Relaxed structures from a DFT study of these cases:
- an O vacancy with added F near the interface of orthorhombic Hf0.5Zr0.5O2(100) on amorphous SiO2
- an O vacancy near the interface of orthorhombic Hf0.5Zr0.5O2(100) on amorphous SiO2

They can include metastable forms and reference structures, such as a clean host or a free molecule. Learned potentials proposed many of the starting structures, and made any amorphous part.

A periodic cell (FHf25O173Si37Zr25, charge -1), relaxed in r2SCAN:
261
Lattice="11.3069 0 0 0.0483 11.343 0 0 0 25.8547" pbc="T T T"
O 9.682 8.013 0.023
O 11.183 10.292 0.039
O 6.729 1.078 0.143
O 2.872 6.015 0.185
O 4.944 7.655 0.233
O 9.3 1.88 0.252
O 0.331 6.789 0.345
O 7.26 8.841 0.251
O 4.876 4.121 0.404
O 2.447 10.925 0.358
Zr 2.43 1.858 0.94
Zr 9.111 4.131 0.935
Hf 1.088 4.974 0.932
Hf 3.552 9.293 1.037
Zr 11.293 8.627 1.196
Zr 4.649 5.843 1.301
Zr 6.833 10.704 1.257
Hf 10.461 0.629 1.432
Hf 5.918 2.784 1.356
Hf 8.235 7.411 1.408
O 8.797 10.747 1.733
O 4.258 1.601 1.771
O 10.914 3.684 1.815
O 6.603 6.2 1.853
O 1.862 8.458 1.881
O 7.697 3.33 2.423
O 2.032 3.431 2.433
O 5.327 10.098 2.397
O 0.941 1.103 2.461
O 8.905 5.619 2.581
O 9.92 7.938 2.57
O 6.491 1.035 2.736
O 3.232 5.601 2.687
O 4.162 7.936 2.655
O 11.036 10.254 2.689
O 0.714 6.125 2.944
O 5.298 4.031 3.005
O 7.489 8.68 2.968
O 3.014 10.74 3.032
O 9.786 1.629 3.106
Zr 4.602 0.52 3.616
Zr 0.271 2.866 3.614
Zr 2.428 7.342 3.624
Zr 7.068 5.127 3.652
Zr 9.273 9.71 3.729
Hf 7.951 1.826 4.02
Hf 3.437 4.091 4.03
Hf 10.317 6.311 4.018
Hf 5.651 8.605 3.96
Hf 1.261 10.9 3.985
O 3.496 1.997 4.454
O 10.336 4.247 4.511
O 5.826 6.543 4.46
O 1.243 8.807 4.496
O 8.091 11.113 4.52
O 0.51 1.3 5.037
O 5.068 10.352 5.032
O 7.301 3.569 5.061
O 2.756 5.829 5.136
O 9.575 8.106 5.062
O 1.685 3.57 5.235
O 8.479 5.841 5.22
O 6.185 1.309 5.332
O 3.948 8.097 5.26
O 10.718 10.399 5.277
O 4.692 4.264 5.717
O 0.188 6.532 5.722
O 6.966 8.822 5.672
O 2.474 11.094 5.723
O 9.17 2.024 5.76
Zr 2.312 1.816 6.297
Zr 9.116 4.095 6.306
Zr 4.581 6.363 6.292
Zr 0.081 8.646 6.282
Zr 6.858 10.905 6.296
Hf 10.373 0.648 6.622
Hf 8.13 7.44 6.597
Hf 3.656 9.694 6.62
Hf 5.868 2.891 6.67
Hf 1.374 5.15 6.67
O 6.441 6.237 7.102
O 1.936 8.565 7.126
O 4.144 1.748 7.186
O 10.958 3.983 7.167
O 8.689 10.844 7.166
O 0.836 1.144 7.616
O 9.9 7.967 7.647
O 7.635 3.445 7.724
O 3.159 5.671 7.702
O 5.41 10.251 7.666
O 11.043 10.235 7.839
O 2.001 3.409 7.946
O 8.791 5.703 7.85
O 4.288 7.996 7.864
O 6.535 1.176 7.98
O 0.76 6.279 8.349
O 7.519 8.576 8.323
O 9.774 1.765 8.428
O 5.247 3.962 8.424
O 3.067 10.827 8.383
Zr 6.953 5.236 8.928
Zr 2.514 7.451 8.897
Zr 9.22 9.757 8.901
Zr 4.753 0.661 8.981
Zr 0.187 2.904 8.971
Hf 10.219 6.443 9.196
Hf 1.223 10.849 9.166
Hf 5.709 8.726 9.3
Hf 7.942 1.942 9.363
Hf 3.435 4.058 9.366
O 1.207 8.789 9.648
O 5.708 6.632 9.677
O 10.324 4.375 9.835
O 3.525 1.982 9.996
O 8.261 11.286 9.95
O 0.617 1.236 10.142
O 9.613 8.176 10.24
O 2.733 5.84 10.259
O 5.154 10.482 10.27
O 7.318 3.721 10.42
O 8.424 5.995 10.413
O 10.71 10.408 10.382
O 3.9 8.227 10.543
O 6.192 1.479 10.636
O 1.612 3.56 10.646
O 7.031 8.966 10.941
O 4.684 4.321 11.046
O 11.32 6.569 11.031
O 2.248 10.86 11.131
O 9.171 2.218 11.155
Zr 9.055 4.3 11.526
Zr 4.465 6.428 11.461
Zr 0.149 8.694 11.468
Zr 2.175 1.584 11.55
Hf 10.037 0.444 11.707
Zr 6.76 10.98 11.692
Hf 1.23 5.279 11.881
Hf 8.252 7.578 11.853
Hf 5.933 3.068 12.125
O 6.4 6.396 12.157
O 1.851 8.261 12.285
Hf 3.369 9.549 12.322
O 10.868 4 12.556
O 8.488 11.13 12.591
O 0.281 1.509 12.665
O 3.006 5.852 12.819
O 9.903 8.214 12.893
O 3.49 0.973 12.958
O 8.799 5.836 13.01
O 10.995 10.351 12.972
O 6.104 1.283 13.147
O 5.199 10.396 13.106
O 7.482 3.834 13.245
O 4.637 7.763 13.194
O 1.889 3.301 13.299
Si 0.271 2.892 13.498
O 4.537 3.412 13.544
O 7.304 8.312 13.532
Si 6.128 7.252 13.584
Si 4.813 0.513 13.796
O 0.822 5.874 13.793
Si 10.35 9.297 14.047
Si 7.863 5.171 14.194
O 2.709 9.894 14.171
Si 2.303 6.155 14.339
Si 3.186 3.528 14.387
O 6.521 6.039 14.625
O 0.327 8.721 14.822
O 10.997 2.697 14.939
O 2.994 4.931 15.135
O 2.568 7.482 15.192
Si 1.889 8.959 15.194
O 9.219 9.604 15.153
O 4.755 0.667 15.415
O 2.868 2.358 15.457
O 8.745 4.976 15.513
O 0.376 0.383 16.057
Si 4.094 1.836 16.37
Si 11.098 1.88 16.359
O 5.074 3.138 16.498
O 9.473 7.345 16.502
Si 9.595 5.725 16.729
Si 9.236 8.936 16.658
O 1.804 9.602 16.691
O 9.571 1.578 16.806
O 11.077 5.174 16.783
Si 0.566 10.541 17.168
O 7.482 2.953 17.335
O 0.578 2.745 17.408
O 7.815 9.191 17.449
O 10.489 9.686 17.396
Si 6.048 3.565 17.718
Si 1.051 4.384 17.677
O 3.67 1.393 17.87
Si 8.574 1.987 17.977
O 6.234 5.139 18.039
O 8.842 5.397 18.13
O 7.876 0.675 18.618
O 0.898 11.3 18.56
Si 7.493 5.716 18.928
Si 7.122 8.835 18.898
O 5.515 2.803 19.041
F 9.317 2.711 19.164
O 7.423 7.293 19.188
O 5.506 8.979 19.178
Si 4.225 1.875 19.337
O 0.376 4.486 19.267
O 1.232 6.972 19.738
O 7.823 9.792 20.005
Si 0.265 10.982 20.008
Si 8.417 11.289 19.979
O 10.005 11.258 20.022
O 4.713 0.559 20.125
O 0.527 9.426 20.244
Si 1.024 5.459 20.324
O 3.269 2.652 20.403
O 7.467 5.011 20.38
O 3.089 8.76 20.396
Si 1.556 8.268 20.63
Si 4.696 8.778 20.591
O 2.488 5.072 20.924
O 5.002 4.456 21.143
O 0.866 0.538 21.168
O 7.886 0.807 21.241
Si 3.503 3.945 21.39
O 5.178 7.433 21.356
Si 6.527 4.607 21.621
Si 4.653 0.152 21.695
O 0.107 5.585 21.677
O 5.075 9.935 21.668
O 7.103 3.215 22.19
O 1.176 7.944 22.182
O 3.203 0.376 22.313
Si 7.171 1.63 22.398
Si 1.649 0.682 22.55
O 5.686 1.021 22.586
O 6.492 5.737 22.797
Si 0.469 6.632 22.845
Si 5.462 6.987 22.885
O 3.39 3.688 23.008
O 1.402 2.156 23.17
O 8.06 1.426 23.749
O 4.091 6.65 23.668
O 10.424 6.836 23.711
O 6.177 8.181 23.75
O 1.198 10.947 23.672
O 1.601 6.159 23.899
Si 2.533 2.873 24.116
Si 2.82 6.923 24.665
O 3.328 1.752 24.958
O 2.658 8.459 25.156
Si 5.883 8.668 25.243
Si 7.918 1.916 25.255
Si 10.195 6.469 25.278
Si 1.133 11.12 25.257
O 1.888 3.598 25.482
O 10.684 4.811 25.514
O 7.436 3.419 25.635
O 5.209 10.099 25.613
O 0.596 1.246 25.791
O 8.645 5.918 25.818

A periodic cell (FHf25O173Si37Zr25, net moment 1 μB), relaxed in r2SCAN:
261
Lattice="11.3069 0 0 0.0483 11.343 0 0 0 25.8547" pbc="T T T"
O 11.18 10.266 0.025
O 2.895 5.997 0.142
O 6.726 1.063 0.154
O 4.965 7.644 0.228
O 9.304 1.865 0.264
O 0.371 6.776 0.284
O 7.282 8.841 0.254
O 2.442 10.898 0.347
O 4.889 4.114 0.389
Zr 9.121 4.109 0.935
Zr 2.416 1.832 0.96
Hf 1.111 4.978 0.962
Hf 3.557 9.274 1.023
Zr 11.293 8.595 1.173
Hf 5.911 2.771 1.35
Zr 4.647 5.829 1.296
Zr 6.828 10.69 1.272
Hf 10.459 0.604 1.435
Hf 8.239 7.381 1.377
O 8.793 10.736 1.738
O 4.25 1.594 1.778
O 10.922 3.676 1.823
O 6.606 6.184 1.84
O 1.865 8.435 1.854
O 7.683 3.314 2.419
O 5.309 10.076 2.394
O 0.928 1.08 2.463
O 2.023 3.395 2.455
O 9.907 7.92 2.539
O 3.177 5.573 2.639
O 8.901 5.598 2.571
O 4.159 7.902 2.645
O 6.478 1.016 2.742
O 11.034 10.225 2.678
O 0.689 6.127 2.921
O 5.278 4.04 2.99
O 7.481 8.661 2.955
O 3.001 10.729 3.028
O 9.777 1.615 3.104
Zr 4.586 0.504 3.619
Zr 0.253 2.848 3.621
Zr 7.059 5.113 3.642
Zr 2.421 7.329 3.612
Zr 9.26 9.691 3.713
Hf 7.94 1.809 4.018
Hf 3.421 4.076 4.017
Hf 10.299 6.298 4.01
Hf 5.646 8.586 3.952
Hf 1.248 10.88 3.981
O 3.49 1.987 4.459
O 10.325 4.238 4.513
O 5.812 6.525 4.454
O 1.234 8.787 4.486
O 8.083 11.095 4.519
O 0.497 1.279 5.037
O 9.564 8.086 5.046
O 5.058 10.333 5.027
O 7.285 3.554 5.055
O 2.745 5.812 5.115
O 1.671 3.554 5.24
O 8.461 5.827 5.214
O 6.174 1.294 5.338
O 3.934 8.082 5.254
O 10.705 10.38 5.271
O 4.676 4.251 5.716
O 0.177 6.517 5.714
O 6.954 8.807 5.667
O 2.464 11.079 5.719
O 9.158 2.013 5.757
Zr 2.296 1.8 6.295
Zr 9.096 4.081 6.302
Zr 4.563 6.346 6.282
Zr 0.066 8.629 6.271
Zr 6.842 10.887 6.291
Hf 10.358 0.631 6.615
Hf 8.113 7.424 6.588
Hf 3.642 9.677 6.614
Hf 5.847 2.877 6.667
Hf 1.355 5.134 6.663
O 6.42 6.23 7.103
O 1.918 8.552 7.124
O 4.125 1.738 7.189
O 10.939 3.974 7.168
O 8.671 10.835 7.169
O 0.815 1.131 7.614
O 9.879 7.957 7.64
O 7.61 3.436 7.725
O 3.134 5.659 7.698
O 5.391 10.236 7.661
O 8.77 5.69 7.844
O 11.028 10.219 7.831
O 4.268 7.982 7.866
O 6.513 1.162 7.991
O 1.978 3.396 7.956
O 0.738 6.269 8.347
O 7.499 8.563 8.325
O 9.75 1.757 8.427
O 5.22 3.952 8.43
O 3.049 10.815 8.381
Zr 6.924 5.229 8.921
Zr 2.493 7.436 8.889
Zr 9.202 9.747 8.891
Zr 4.727 0.648 8.978
Zr 0.159 2.89 8.966
Hf 10.195 6.433 9.185
Hf 1.203 10.836 9.157
Hf 5.687 8.711 9.295
Hf 7.914 1.937 9.36
Hf 3.409 4.045 9.367
O 5.673 6.615 9.688
O 1.193 8.775 9.653
O 10.295 4.368 9.83
O 3.502 1.972 10.004
O 8.262 11.286 9.968
O 0.599 1.22 10.137
O 9.591 8.166 10.239
O 2.705 5.83 10.272
O 5.141 10.47 10.263
O 7.28 3.716 10.426
O 8.391 5.994 10.403
O 10.693 10.391 10.367
O 3.876 8.214 10.556
O 6.17 1.469 10.653
O 1.581 3.55 10.663
O 7.01 8.964 10.943
O 11.288 6.556 11.032
O 9.15 2.222 11.148
O 4.645 4.308 11.066
O 2.237 10.847 11.137
Zr 2.147 1.569 11.547
Zr 9.024 4.297 11.503
Zr 4.432 6.414 11.471
Zr 0.122 8.68 11.457
Hf 9.992 0.433 11.673
Zr 6.731 10.974 11.694
Hf 8.225 7.58 11.843
Hf 1.202 5.274 11.883
Hf 5.889 3.06 12.137
O 6.371 6.401 12.165
O 1.816 8.233 12.299
Hf 3.336 9.519 12.319
O 10.829 4.004 12.555
O 8.462 11.131 12.598
O 0.239 1.501 12.652
O 2.979 5.82 12.862
O 9.869 8.223 12.899
O 10.984 10.355 12.945
O 3.452 1 12.985
O 8.769 5.836 12.996
O 5.152 10.395 13.095
O 6.065 1.282 13.17
O 4.599 7.757 13.208
O 1.84 3.289 13.332
O 7.441 3.831 13.252
Si 0.222 2.882 13.474
O 7.277 8.321 13.537
O 4.5 3.443 13.586
Si 6.098 7.264 13.584
Si 4.772 0.503 13.8
O 0.767 5.877 13.799
Si 10.321 9.328 14.025
Si 7.816 5.181 14.159
O 2.68 9.879 14.181
Si 3.137 3.527 14.411
Si 2.245 6.143 14.354
O 6.493 6.05 14.631
O 0.277 8.753 14.842
O 10.907 2.674 14.913
O 9.194 9.701 15.126
O 2.863 4.904 15.208
O 2.503 7.466 15.22
Si 1.85 8.957 15.199
O 4.721 0.629 15.428
O 2.854 2.353 15.491
O 8.725 5.007 15.483
O 0.394 0.381 16.02
Si 11.119 1.858 16.303
Si 4.084 1.805 16.378
O 9.41 7.437 16.429
O 5.091 3.09 16.51
Si 9.183 9.035 16.621
Si 9.479 5.843 16.666
O 1.77 9.594 16.71
O 11.008 5.312 16.85
O 9.68 1.612 16.982
O 0.699 2.826 17.245
Si 0.545 10.551 17.164
O 7.521 2.922 17.361
O 7.772 9.255 17.43
O 10.443 9.741 17.39
Si 6.066 3.504 17.727
O 3.639 1.411 17.892
Si 11.323 4.132 17.965
O 6.199 5.083 18.048
Si 8.572 1.959 18.073
O 8.78 5.491 18.083
O 0.798 0.041 18.525
O 7.906 0.607 18.645
Si 7.425 5.743 18.91
Si 7.106 8.884 18.888
O 5.547 2.734 19.047
O 1.055 4.597 19.107
O 7.286 7.315 19.102
O 5.521 9.124 19.239
Si 4.22 1.864 19.36
F 9.165 2.668 19.363
O 1.526 7.085 19.719
O 7.929 9.723 20.008
Si 0.303 11.028 20.006
Si 8.455 11.245 20.026
O 10.044 11.295 20.108
O 4.656 0.545 20.159
O 0.594 9.466 20.165
Si 1.38 5.589 20.313
O 3.291 2.707 20.409
O 7.524 5.067 20.364
O 3.164 8.956 20.571
Si 1.651 8.387 20.669
Si 4.781 8.902 20.688
O 2.785 5.196 20.98
O 0.967 0.559 21.145
O 5.171 4.294 21.223
O 7.856 0.738 21.271
O 5.241 7.505 21.37
Si 3.638 3.929 21.459
O 0.294 5.61 21.531
Si 6.678 4.604 21.655
Si 4.695 0.227 21.753
O 5.23 10.036 21.767
O 7.373 3.253 22.192
O 1.131 8.003 22.16
O 3.248 0.389 22.393
Si 7.239 1.665 22.409
O 5.686 1.23 22.549
Si 1.685 0.696 22.571
O 6.579 5.769 22.783
Si 0.512 6.627 22.791
Si 5.528 7.003 22.888
O 3.426 3.682 23.053
O 1.424 2.173 23.176
O 4.156 6.634 23.649
O 10.451 6.718 23.644
O 1.19 10.953 23.659
O 8.074 1.374 23.771
O 1.668 6.169 23.813
O 6.229 8.188 23.762
Si 2.55 2.867 24.153
Si 2.868 6.912 24.632
O 3.331 1.73 24.979
O 2.701 8.448 25.117
Si 10.221 6.424 25.243
Si 7.923 1.892 25.27
Si 5.905 8.666 25.251
Si 1.127 11.103 25.252
O 1.901 3.585 25.512
O 10.709 4.783 25.525
O 7.442 3.398 25.624
O 5.223 10.093 25.614
O 0.592 1.226 25.79
O 8.661 5.884 25.794
O 9.702 7.967 25.826

A periodic cell (FHf25O173Si37Zr25, net moment 1 μB), relaxed in r2SCAN:
261
Lattice="11.3069 0 0 0.0483 11.343 0 0 0 25.8547" pbc="T T T"
O 9.684 7.999 0.013
O 11.183 10.28 0.037
O 6.726 1.073 0.149
O 2.874 6.01 0.166
O 4.946 7.649 0.23
O 9.302 1.879 0.264
O 0.343 6.788 0.32
O 7.264 8.841 0.256
O 4.875 4.118 0.399
O 2.446 10.922 0.359
Zr 2.422 1.851 0.946
Zr 9.11 4.125 0.94
Hf 1.091 4.978 0.944
Hf 3.555 9.297 1.045
Zr 11.292 8.615 1.194
Zr 4.644 5.839 1.3
Zr 6.831 10.699 1.265
Hf 10.46 0.62 1.435
Hf 5.911 2.78 1.355
Hf 8.231 7.402 1.405
O 8.794 10.745 1.738
O 4.251 1.597 1.772
O 10.914 3.685 1.818
O 6.597 6.197 1.854
O 1.863 8.45 1.872
O 7.688 3.325 2.424
O 2.026 3.419 2.437
O 5.317 10.09 2.396
O 0.936 1.096 2.46
O 8.899 5.612 2.581
O 9.912 7.932 2.564
O 6.483 1.028 2.74
O 3.207 5.592 2.67
O 4.16 7.923 2.655
O 11.034 10.244 2.688
O 0.701 6.127 2.934
O 5.286 4.034 3.001
O 7.483 8.678 2.967
O 3.007 10.732 3.029
O 9.782 1.625 3.107
Zr 4.594 0.515 3.618
Zr 0.262 2.86 3.617
Zr 2.422 7.337 3.621
Zr 7.06 5.122 3.651
Zr 9.267 9.705 3.726
Hf 7.945 1.821 4.02
Hf 3.428 4.086 4.025
Hf 10.307 6.306 4.017
Hf 5.647 8.598 3.959
Hf 1.255 10.893 3.984
O 3.49 1.993 4.455
O 10.329 4.244 4.513
O 5.818 6.537 4.464
O 1.237 8.8 4.494
O 8.086 11.108 4.524
O 0.504 1.292 5.037
O 5.062 10.346 5.03
O 7.293 3.563 5.062
O 2.75 5.823 5.13
O 9.568 8.1 5.06
O 1.677 3.564 5.237
O 8.469 5.836 5.221
O 6.178 1.304 5.337
O 3.94 8.092 5.261
O 10.711 10.392 5.277
O 4.683 4.259 5.719
O 0.182 6.527 5.721
O 6.959 8.818 5.674
O 2.469 11.089 5.721
O 9.163 2.021 5.761
Zr 2.304 1.81 6.295
Zr 9.106 4.09 6.304
Zr 4.572 6.356 6.288
Zr 0.073 8.64 6.277
Zr 6.85 10.898 6.294
Hf 10.364 0.642 6.618
Hf 8.121 7.435 6.594
Hf 3.648 9.688 6.618
Hf 5.858 2.886 6.669
Hf 1.364 5.143 6.667
O 6.429 6.236 7.109
O 1.927 8.561 7.129
O 4.135 1.746 7.189
O 10.948 3.981 7.169
O 8.679 10.842 7.172
O 0.824 1.14 7.615
O 9.889 7.965 7.648
O 7.623 3.443 7.729
O 3.147 5.665 7.705
O 5.4 10.245 7.665
O 8.78 5.699 7.849
O 11.037 10.228 7.836
O 4.278 7.99 7.869
O 6.525 1.17 7.988
O 1.989 3.404 7.952
O 7.51 8.573 8.329
O 9.761 1.762 8.432
O 5.235 3.96 8.432
O 0.75 6.276 8.351
O 3.058 10.824 8.383
Zr 6.94 5.234 8.924
Zr 2.504 7.445 8.892
Zr 9.213 9.754 8.896
Zr 4.74 0.655 8.977
Zr 0.171 2.898 8.967
Hf 10.206 6.441 9.189
Hf 1.213 10.845 9.16
Hf 5.7 8.72 9.297
Hf 7.927 1.944 9.363
Hf 3.421 4.053 9.363
O 5.691 6.623 9.689
O 1.205 8.786 9.655
O 10.307 4.373 9.832
O 3.514 1.98 9.999
O 8.27 11.291 9.971
O 0.612 1.228 10.139
O 9.603 8.174 10.243
O 2.721 5.838 10.271
O 5.151 10.477 10.266
O 7.296 3.722 10.43
O 8.407 5.998 10.411
O 10.705 10.4 10.376
O 6.181 1.477 10.647
O 3.889 8.221 10.555
O 1.595 3.559 10.654
O 7.02 8.967 10.948
O 11.305 6.566 11.028
O 4.658 4.312 11.065
O 2.252 10.855 11.139
O 9.161 2.225 11.156
Zr 2.166 1.577 11.542
Zr 9.04 4.302 11.513
Zr 4.454 6.42 11.465
Zr 0.136 8.688 11.46
Hf 10.006 0.438 11.686
Zr 6.747 10.98 11.692
Hf 8.239 7.582 11.848
Hf 1.222 5.284 11.871
Hf 5.91 3.068 12.132
O 6.389 6.397 12.168
O 1.833 8.242 12.299
Hf 3.355 9.526 12.314
O 10.856 4.011 12.547
O 8.474 11.131 12.603
O 0.258 1.504 12.659
O 3.001 5.828 12.851
O 9.89 8.214 12.898
O 3.472 1.017 12.982
O 8.787 5.837 13.012
O 10.989 10.354 12.96
O 5.167 10.405 13.097
O 6.087 1.289 13.16
O 4.619 7.761 13.204
O 1.874 3.297 13.312
O 7.46 3.833 13.255
Si 0.256 2.894 13.465
O 7.292 8.319 13.538
O 4.53 3.45 13.592
Si 6.114 7.262 13.586
Si 4.792 0.517 13.794
O 0.79 5.888 13.787
Si 10.336 9.311 14.033
Si 7.832 5.178 14.174
O 2.699 9.889 14.174
Si 2.269 6.159 14.336
Si 3.161 3.535 14.401
O 6.506 6.05 14.636
O 0.301 8.744 14.84
O 10.983 2.719 14.92
O 9.203 9.641 15.138
O 2.88 4.916 15.19
O 2.531 7.474 15.213
Si 1.873 8.963 15.193
O 4.746 0.662 15.42
O 2.864 2.378 15.501
O 8.721 4.992 15.508
O 0.404 0.382 16.019
Si 11.089 1.849 16.288
Si 4.107 1.83 16.375
O 5.091 3.131 16.524
O 9.442 7.387 16.496
Si 9.21 8.99 16.641
Si 9.508 5.783 16.705
O 1.794 9.599 16.702
O 9.595 1.563 16.804
O 11.027 5.24 16.777
Si 0.561 10.549 17.157
O 0.576 2.765 17.34
O 7.522 2.95 17.345
O 7.796 9.228 17.443
O 10.469 9.722 17.385
Si 0.783 4.353 17.645
Si 6.08 3.539 17.735
O 3.677 1.405 17.884
Si 8.606 1.976 17.985
O 6.243 5.115 18.063
O 8.846 5.408 18.131
O 0.811 0.027 18.524
O 7.922 0.678 18.643
Si 7.49 5.723 18.944
Si 7.123 8.852 18.896
F 9.407 2.723 19.124
O 5.562 2.761 19.054
O 0.516 4.505 19.249
O 7.422 7.302 19.152
O 5.515 8.998 19.197
Si 4.262 1.847 19.351
O 1.313 6.971 19.711
O 7.85 9.782 20.007
Si 0.291 10.993 19.991
Si 8.444 11.278 20.008
O 4.724 0.53 20.14
O 0.582 9.429 20.126
O 10.031 11.248 20.07
O 3.3 2.655 20.393
O 7.503 5.032 20.397
Si 1.121 5.492 20.353
O 3.123 8.77 20.441
Si 1.584 8.29 20.611
Si 4.732 8.787 20.624
O 2.575 5.071 20.895
O 0.923 0.515 21.153
O 5.061 4.414 21.162
O 7.898 0.797 21.257
Si 3.559 3.923 21.411
O 5.22 7.429 21.361
Si 6.579 4.604 21.649
Si 4.678 0.151 21.721
O 0.158 5.58 21.654
O 5.12 9.938 21.704
O 1.112 7.973 22.134
O 7.183 3.22 22.198
O 3.228 0.37 22.334
Si 7.201 1.633 22.417
Si 1.671 0.673 22.559
O 5.699 1.061 22.582
O 6.522 5.736 22.815
Si 0.465 6.649 22.838
Si 5.489 6.987 22.899
O 3.397 3.686 23.015
O 1.415 2.155 23.154
O 4.108 6.649 23.658
O 10.415 6.805 23.693
O 1.202 10.942 23.67
O 8.076 1.406 23.766
O 6.196 8.183 23.758
O 1.624 6.195 23.856
Si 2.532 2.869 24.127
Si 2.838 6.933 24.66
O 3.326 1.745 24.958
O 2.673 8.467 25.145
Si 7.921 1.909 25.27
Si 10.195 6.457 25.275
Si 5.887 8.668 25.251
Si 1.132 11.112 25.259
O 1.884 3.597 25.482
O 10.687 4.806 25.518
O 7.435 3.412 25.633
O 5.212 10.098 25.615
O 0.593 1.238 25.786
O 8.643 5.908 25.814
